Within DFT (r2SCAN), rhombohedral BeLiAs (R3m, rhombohedral) is found to have a density of 3.62 g/cm³, an energy above competing phases of 40 meV/atom and a cohesive energy of 3.29 eV/atom. Experiment gives BeLiAs (ZrSiS type, P4/nmm) a density of 3.41 g/cm³ (single crystal).
Within DFT-PBEsol, orthorhombic MnTeO$_{3}$ (manganese tellurite) (Pnma, orthorhombic) is found to have a density of 6.17 g/cm³.
MnCoSb (R-3m) was studied in DFT (r2SCAN), where its density equals 7.79 g/cm³, its energy above competing phases equals 107 meV/atom, its cohesive energy equals 3.58 eV/atom and its states at Fermi level equals 0.47 per eV per atom.
Within DFT (r2SCAN), orthorhombic NiZnKF$_{7}$ (Imma, orthorhombic) is found to have a density of 3.57 g/cm³, an energy above competing phases of 28 meV/atom and a cohesive energy of 3.62 eV/atom.